Computed values

| formula | symmetry | case | theory | result |
|---|---|---|---|---|
| Al4SiO8 | C2/m | (001) surface, 7.4 Å film | GGA-PBEsol | ionization potential 6.6 eV |
| LiInSnO4 | Pmc21 | - | GGA-PBE | lattice parameter a 3.230 Å; unit cell dimension b 5.203 Å; c lattice constant 10.45 Å |
| W2Ta(001) surface | Fmmm | 13.5-Å-thick slab | GGA-PBEsol | work function φ 4.9 eV |
| GaAs | - | (110) film, about 10 Å thick | HSE06@PBE | calculated lowest direct bandgap 1.506 eV |
| Ni3Si | Pm-3m | (111) surface, 8.0 Å film | RPBE | work function φ 4.7 eV |
| MoHfSi(001) surface | Pnma | 8.1-Å-thick slab | GGA-PBEsol | work function φ 4.4 eV |
| Al4CuTi | P4/nmm | vanadium incorporated on the Ti sublattice, 1 of 4 replaced | GGA-PBE | energy of substitution 0.4 eV |
| NiPtSi2(100) surface | Pmn2_1 | 7.0-Å-thick slab | MACE-MPA-0 (machine-learned potential) | E_surf 1.6 J m⁻² |